DFT results

LAK on r²SCAN geometries gives a Ga atom (bonded to 4 O at 1.84 to 1.85 Å) (the higher in coupling of 2 such) in a-InGaZnO4 model prepared by cooling at 270 K/ps (pristine structure from quench run 6) (remark: such values missed their lab check; a learned potential made the glass) a ⁷¹Ga QCC (C_Q) of 18.8 MHz.